Computed values

- Ti₂Rh₃Co₃ [P4̄m2], biaxially strained by +0.5% in the (001) plane: CHGNet 0.3.0 (machine-learned potential) E_strained − E_unstrained 0.205 meV/atom, mean in-plane stress σ_∥ (positive = tensile) 0.451 GPa
- Ti₂SiGe [Pmmm], biaxially strained by +3% in the (001) plane: GGA-PBEsol (remark: doubtful) E_strained − E_unstrained 15.83 meV/atom
- Li₆S₂HI [C2], biaxially strained by +3% in the (001) plane: MACE-MPA-0 (machine-learned potential) E_strained − E_unstrained 5.120 meV/atom, mean in-plane stress σ_∥ (positive = tensile) 1.446 GPa
- Zn₂SnGeO₆ [C2/m], uniaxial strain ε = +1% along [001]: r²SCAN E_strained − E_unstrained 0.752 meV/atom, stress along the uniaxial loading direction (positive for tension) 2.414 GPa
- In₃GaSe₃S [P3m1], biaxially strained by +2% in the (0001) plane: PBE+D3(BJ) E_strained − E_unstrained 5.169 meV/atom, mean in-plane stress σ_∥ (positive = tensile) 1.549 GPa
- Fe₃Co [Cmmm], uniaxial strain ε = +0.8% along [100]: MACE-MPA-0 (machine-learned potential) E_strained − E_unstrained 0.385 meV/atom, stress along the uniaxial loading direction (positive for tension) 1.302 GPa
- B₄N₃P [Pmm2], uniaxial strain ε = +1.2% along [010]: GFN1-xTB (tight binding) E_strained − E_unstrained 1.861 meV/atom, stress along the uniaxial loading direction (positive for tension) 6.790 GPa
- Cd₃SeTe₂ [Imm2], +1.5% (010) biaxial strain, out-of-plane dimension fixed: r²SCAN (remark: doubtful) E_strained − E_unstrained 3.827 meV/atom
- Ga₂SeS [P6̄m2], uniaxial strain ε = +2% along [11̄00]: PET-OMAD-S+D3(BJ) (machine-learned potential) E_strained − E_unstrained 2.460 meV/atom, stress along the uniaxial loading direction (positive for tension) 1.808 GPa
- Ge₃Si₇ [Cm], ε = -2.4% along [010], all other strain components zero: Tersoff (force field) E_strained − E_unstrained 6.614 meV/atom, stress along the uniaxial loading direction (positive for tension) -4.273 GPa
- HfSnSe₂Te₂, 2D slab, biaxial strain ε_∥ = +1%: MACE-MPA-0 (machine-learned potential) E_strained − E_unstrained 1.721 meV/atom, avg. in-plane σ_2D (tension > 0) 0.583 N/m
- BaB₆ [Pm3̄m], -3.6% (110) biaxial strain, out-of-plane dimension fixed: PET-OMAD-S+D3(BJ) (machine-learned potential) E_strained − E_unstrained 35.40 meV/atom, mean in-plane stress σ_∥ (positive = tensile) -15.92 GPa
- Ga3V3N8 [P-6], +1% biaxial strain in the (0001) plane: GGA-PBEsol E_strained − E_unstrained 1.975 meV/atom, mean in-plane stress σ_∥ (positive = tensile) 2.671 GPa
- YInTe2Cl2, sheet, +2.4% biaxial strain in its plane: PET-OMAD-S (machine-learned potential) E_strained − E_unstrained 5.666 meV/atom, avg. in-plane σ_2D (tension > 0) 0.701 N/m
- tetragonal Sr₂MgWO₆, +2% (001) biaxial strain, out-of-plane dimension fixed: GGA-PBEsol E_strained − E_unstrained 8.530 meV/atom, mean in-plane stress σ_∥ (positive = tensile) 5.643 GPa
- tetragonal scheelite BiVO4 [I41/a], +0.75% uniaxial strain along [110]: GGA-PBEsol E_strained − E_unstrained 0.289 meV/atom, stress along the uniaxial loading direction (positive for tension) 1.140 GPa
- Ti₂NbMoN₄ [P3m1], uniaxial strain ε = -0.5% along [11̄00]: SevenNet-l3i5 (machine-learned potential) E_strained − E_unstrained 0.290 meV/atom, stress along the uniaxial loading direction (positive for tension) -1.785 GPa
- W3MoS8 [Imm2], +3% shear strain between [001] and [010]: GFN1-xTB (tight binding) E_strained − E_unstrained 0.523 meV/atom, tangential stress 0.311 GPa
- BaAl₂B₂O₇ [R32], +3% (0001) biaxial strain, out-of-plane dimension fixed: CHGNet 0.3.0 (machine-learned potential) E_strained − E_unstrained 14.95 meV/atom, mean in-plane stress σ_∥ (positive = tensile) 4.740 GPa
- HfTaTiVSi₈ [Cm], uniaxial strain ε = -1% along [010]: MACE-MPA-0 (machine-learned potential) E_strained − E_unstrained 1.031 meV/atom, stress along the uniaxial loading direction (positive for tension) -2.285 GPa
- Ge5Si3 [P3m1], +2.4% biaxial strain in the (0001) plane: Tersoff (force field) E_strained − E_unstrained 14.60 meV/atom, mean in-plane stress σ_∥ (positive = tensile) 4.344 GPa
- Co6Cu [R-3m], +2% biaxial strain in the (0001) plane: CHGNet 0.3.0 (machine-learned potential) E_strained − E_unstrained 6.510 meV/atom, mean in-plane stress σ_∥ (positive = tensile) 4.935 GPa
- MgCd3Zn4O8 [P3m1], -1% biaxial strain in the (0001) plane: MACE-MPA-0 (machine-learned potential) E_strained − E_unstrained 1.348 meV/atom, mean in-plane stress σ_∥ (positive = tensile) -1.558 GPa
- SnSiO₄ [Pc], biaxially strained by -2% in the (001) plane: r²SCAN E_strained − E_unstrained 3.570 meV/atom, mean in-plane stress σ_∥ (positive = tensile) -1.405 GPa